According to DFT-LDA, tetragonal RhCuAl3 [I4mm, no. 107] has a density of states within about 0.2 eV of the Fermi level of 0.391 states/eV per atom. According to DFT (PBEsol), CePd2In [Fm-3m] (remark: doubtful) has a density of states within about 0.2 eV of the Fermi level of 1.852 states/eV per atom. At the r2SCAN-L level, WAlO4 [Cmmm] (-1.5% uniaxial strain along [010]) shows a density of states within about 0.2 eV of the Fermi level of 0.170 states/eV per atom. At the vdW-DF-cx level, monoclinic PdNb2Te6 [C2/m, no. 12] (uniaxial [010] strain of -1.5%) shows a density of states within about 0.2 eV of the Fermi level of 0.266 states/eV per atom. At the r2SCAN meta-GGA level, cubic ordered Hf0.5Zr0.5Fe2 [F-43m, no. 216] (in the HfFe4Pd lattice) shows a density of states within about 0.2 eV of the Fermi level of 0.527 states/eV per atom, a spin polarisation near the Fermi level of 5.50 %, a shear modulus (Hill average) of 104.2 GPa, a Young's modulus (Hill average) of 264.7 GPa, an elastic constant C11 of 304.8 GPa and an elastic constant C12 of 134.7 GPa. According to DFT (PBEsol), trigonal Au3In2 [P-3m1, no. 164] (+1.6% biaxial (10-10) strain at constant perpendicular cell length) has a density of states within about 0.2 eV of the Fermi level of 0.281 states/eV per atom, an energy relative to the unstrained cell of 6.352 meV/atom and a mean in-plane stress, positive in tension of 2.927 GPa. According to DFT (PBEsol), monoclinic Zr2IrNiGe4 [Pm, no. 6] (uniaxial [001] strain of +3%) has a density of states within about 0.2 eV of the Fermi level of 0.366 states/eV per atom, an energy relative to the unstrained cell of 5.456 meV/atom and a uniaxial stress, positive in tension of 3.274 GPa. According to r2SCAN meta-GGA, hexagonal Ni2Ge (dinickel germanide) [P-62m, no. 189] (+2% biaxial (0001) strain at constant perpendicular cell length) has a density of states within about 0.2 eV of the Fermi level of 0.383 states/eV per atom, an energy relative to the unstrained cell of 12.52 meV/atom and a mean in-plane stress, positive in tension of 8.291 GPa. At the HSE06 hybrid DFT level, tetragonal YCoIn5 [P4/mmm, no. 123] (uniaxial [001] strain of +2.4%) shows a density of states within about 0.2 eV of the Fermi level of 0.277 states/eV per atom. According to DFT (PBEsol), tetragonal CrCu4Rh2Pd [P-4m2, no. 115] has a density of states within about 0.2 eV of the Fermi level of 0.780 states/eV per atom, a spin polarisation near the Fermi level of 44.17 % and a largest spin moment on one atom of 1.763 μB. At the WC level, cubic TiIrCo4 [F-43m, no. 216] (uniaxial [001] strain of +2.4%) shows a density of states within about 0.2 eV of the Fermi level of 1.234 states/eV per atom, a spin polarisation near the Fermi level of -57.78 % and a largest spin moment on one atom of 1.490 μB. According to optB88-vdW, tetragonal NbRh [P4/mmm, no. 123] has a density of states within about 0.2 eV of the Fermi level of 0.861 states/eV per atom and a mean Fermi velocity of 5.950 10⁵ m/s. According to r2SCAN meta-GGA, rhombohedral Ti2CoNiSi2 [R3m, no. 160] has a density of states within about 0.2 eV of the Fermi level of 0.606 states/eV per atom, a shear modulus (Hill average) of 49.32 GPa, a Young's modulus (Hill average) of 133.7 GPa, an elastic constant C11 of 231.8 GPa, an elastic constant C12 of 115.5 GPa and an elastic constant C13 of 120.5 GPa. According to r2SCAN meta-GGA, tetragonal Ca2CuAgMnO2S2 [I-4m2, no. 119] has a density of states within about 0.2 eV of the Fermi level of 0.174 states/eV per atom, a spin polarisation near the Fermi level of -38.00 % and a largest spin moment on one atom of 4.130 μB. At the BLYP level, monoclinic Sb2RuFeO6 [Cm, no. 8] shows a density of states within about 0.2 eV of the Fermi level of 0.572 states/eV per atom, a spin polarisation near the Fermi level of -35.51 % and a largest spin moment on one atom of 3.844 μB. At the r2SCAN meta-GGA level, MgAgAs-type ErNiSb shows a density of states within about 0.2 eV of the Fermi level of 1.986 states/eV per atom, a mean Fermi velocity of 0.163 10⁵ m/s, a spin polarisation near the Fermi level of -99.22 % and a largest spin moment on one atom of 2.946 μB.